Simulation summary

When the (100) facet of IrPd2Zn5 (space group I4/mmm) (3.9 Å slab) is calculated with HSE06, the vacuum work function is 4.16 eV.
When Au at the Mg position in ordered Mg0.5Zn1.5SiO4 (space group Imm2) (site fraction 1/4) is calculated with rev-vdW-DF2, the calculated width of the largest electronic gap close to E_F is 1.994 eV and the calculated HOMO-LUMO energy gap ΔE_HL is 0.021 eV.
We ran WC on the (010) facet of FeCoNi3 (space group Cmcm) (17.3 Å slab) and found that its net magnetic moment μ is 1.26 μ_B/atom.
We ran PET-OMat-S (machine-learned potential) on I at the Te position (site 2 of 3) in ordered Cd0.5Zn0.5Se0.25Te0.75 (space group P3m1) (site fraction 1/12) and found that its substitution energy E_sub is 0.18 eV.